First-principles data

HSE predicts that Hf3Pt [Pm-3n] (remark: doubtful: it includes the strain energy of another functional's geometry) has an E_f of -0.58 eV per atom. r²SCAN gives RbKZrCl6 [I-4, #82] (remark: doubtful) an electron band mass of 2.43 m0. r²SCAN predicts that In2STe2 [Imm2, #44] has an E_f of -0.52 eV per atom. GGA-PBEsol predicts that TaV3Cu2 [Pm, #6] has a volume of 13.3 Å^3/atom. LDA predicts that TaS2 (tantalum(IV) sulfide) [Pa-3, #205] has a DOS near EF (about ±0.4 eV) of 0.821 states/eV per atom and a relative energy vs. the P42/mnm polymorph of 241.6 meV atom⁻¹. GAM gives HgHF [P4/nmm, #129] a softest optical mode frequency at q = 0 (negative if unstable) of -960.5 cm⁻¹. TPSS gives InGaTe3 [P6_1, #169] a theoretical minimum direct band gap of 1.156 eV. r²SCAN predicts that Ba2AgB2S6 [C2/m, #12] has a DOS near EF (about ±0.4 eV) of 0.134 states/eV per atom.